Simulation summary

r2SCAN run on InGaZnO4 quenched into the amorphous state at 270 K ps⁻¹, O atom (bonded to 2 In and 2 Ga at 1.85 to 2.31 Å), quenched, defect-free, sample ID 5 (remark: such values missed their lab check; a learned potential made the glass) finished: electric quadrupole coupling constant C_Q of the O-17 nucleus = 2.67 MHz, quadrupole asymmetry parameter η = 0.60